{"compound": "Si2ON2", "space_group": "Cmc21", "method": "r²SCAN", "magnetization M [μB per atom]": 0.00}
{"compound": "Nb2TeSI2", "space_group": "Imm2", "method": "r2SCAN+rVV10", "magnetization M [μB per atom]": 0.00}
{"compound": "KCrHfS4", "space_group": "P2/m", "method": "r²SCAN", "magnetization M [μB per atom]": 0.00}
{"compound": "tetragonal Ba4O3(O2)", "space_group": "I4mm", "method": "r²SCAN", "magnetization M [μB per atom]": 0.00}